Calculated properties

With GGA-PBEsol, we obtain for Bi_W (4-fold site) in lanthanum(III) tungstate [C2/c, no. 15] (1 out of 6) a total spin magnetic moment of the cell of 1 Bohr magnetons and a maximum spin magnetic moment on a single atom of 0.188 Bohr magnetons.
With LDA, we obtain for Fe substituting for Ga (site 3 of 3) in Ga3Al4N7 [Cm] (1 in 6) a total spin magnetic moment of the cell of 5 Bohr magnetons and a maximum spin magnetic moment on a single atom of 3.869 Bohr magnetons.
With GGA-PBEsol, we obtain for neutral Zn_Sn in ZnGa₂SnN₄ [I4̄, no. 82] (40 atoms per supercell) (remark: doubtful: the moment doesn't fit the electron count, so bands are partly filled on this k-mesh) a total spin magnetic moment of the cell of 0.981 Bohr magnetons and a maximum spin magnetic moment on a single atom of 0.108 Bohr magnetons.
Calculations on a neutral Se-on-Te antisite (site 1 of 4) in Mo2VSe2Te4 [P3m1] (36-atom cell) with r2SCAN+rVV10 (remark: doubtful: the moment doesn't fit the electron count, so bands are partly filled on this k-mesh) yield a total spin magnetic moment of the cell of 4.153 Bohr magnetons and a maximum spin magnetic moment on a single atom of 1.260 Bohr magnetons.
With GGA-PBEsol, we obtain for a neutral O interstitial in RbAgSiF6 [P312] (27-atom cell) a total spin magnetic moment of the cell of 2 Bohr magnetons and a maximum spin magnetic moment on a single atom of 0.892 Bohr magnetons.
Calculations on Re_Tc in Ag₂TcI₆ [R3̄, no. 148] (1 out of 4) with GGA-PBEsol (remark: doubtful: the cells may be in different spin or electronic states, so their differences needn't come from the stated change) yield a total spin magnetic moment of the cell of 0.001 Bohr magnetons.
Calculations on Bi_Sr in Sr₂AsI [R3̄m, no. 166] (1 out of 14) with AM05 yield a total spin magnetic moment of the cell of 0.994 Bohr magnetons and a maximum spin magnetic moment on a single atom of 0.278 Bohr magnetons.
Calculations on a neutral Fr vacancy (8-fold site) in Fr3LuF6 [I4/m] (30-atom cell) with r²SCAN yield a total spin magnetic moment of the cell of 1 Bohr magnetons and a maximum spin magnetic moment on a single atom of 0.153 Bohr magnetons.
Calculations on Ag_Ca (4-fold site) in Ca₂LaTaO₆ [Pc, no. 7] (1 out of 8) with GGA-PBEsol yield a total spin magnetic moment of the cell of 1 Bohr magnetons and a maximum spin magnetic moment on a single atom of 0.366 Bohr magnetons.
With r2SCAN+D3(BJ), we obtain for neutral Sb_Sr in Sr₂ScSbO₆ [I4/m, no. 87] (30 atoms per supercell) a total spin magnetic moment of the cell of 1 Bohr magnetons and a maximum spin magnetic moment on a single atom of 0.234 Bohr magnetons.
Calculations on Bi_Ge in melilite-type Ba₂FeGe₂O₇ (1 out of 8) with r²SCAN yield a total spin magnetic moment of the cell of 17 Bohr magnetons and a maximum spin magnetic moment on a single atom of 3.591 Bohr magnetons.
With r2SCAN+rVV10, we obtain for Fe_Sn (site 2 of 2) in HgZnSn₂Sb₄ [I4̄, no. 82] (1 out of 8) a total spin magnetic moment of the cell of 4.004 Bohr magnetons and a maximum spin magnetic moment on a single atom of 3.398 Bohr magnetons.
With r²SCAN, we obtain for neutral V_In (site 1 of 3) in In₃Ga₅P₇As [Pmm2, no. 25] (32 atoms per supercell) (remark: doubtful: the moment doesn't fit the electron count, so bands are partly filled on this k-mesh) a total spin magnetic moment of the cell of 1.482 Bohr magnetons and a maximum spin magnetic moment on a single atom of 0.189 Bohr magnetons.
With LAK, we obtain for neutral V_As (site 3 of 3) in ordered AlP₀.₂₅As₀.₇₅ [Pm, no. 6] (32 atoms per supercell) a total spin magnetic moment of the cell of 1 Bohr magnetons and a maximum spin magnetic moment on a single atom of 0.092 Bohr magnetons.
With r2SCAN+D3(BJ), we obtain for neutral V_As (site 3 of 4) in In₅Al₂As₇ [I4̄m2, no. 119] (28 atoms per supercell) (remark: doubtful) a total spin magnetic moment of the cell of 0.481 Bohr magnetons and a maximum spin magnetic moment on a single atom of 0.054 Bohr magnetons.
Calculations on neutral V_Al (next to 4 P) in In₅Al₂N₂P₅ [Imm2, no. 44] (28 atoms per supercell) with GGA-PBEsol (remark: doubtful) yield a total spin magnetic moment of the cell of 0.225 Bohr magnetons and a maximum spin magnetic moment on a single atom of 0.023 Bohr magnetons.